α-cristobalite SiO2(101) with 4.9 single silanols per nm², band of the bend of NH bonded to N and Ru (the lower in wavenumber of 2 such; one mode per cell) at the reacting site after the step O-Ru(EtCp)* + N2H4 → O-Ru(NHNH2)* + EtCpH (earlier: Ru(EtCp)(dmpd) binds at O-H and loses dmpd as Hdmpd; dmpd = 2,4-dimethylpentadienyl), 1.6 nm² cell | r²SCAN+rVV10 (remark: not checked against measurements; the product may have lower forms) | IR intensity per cell with the field normal to the surface 4.3 km/mol
Si(001)-(2×1):H surface, band of the Ge-B stretch of BH2 bonded to Ge and Si (mixed with the twist of BH2 bonded to Ge and Si; one mode per cell) at the reacting site after the step BH3(g) + H* → BH2* + H2(g) (at a surface Ge atom next to Si), cell covering 2.4 square nanometres | r²SCAN+rVV10 (remark: not checked against measurements; the product may have lower forms) | IR intensity per cell with the field normal to the surface 0.1 km/mol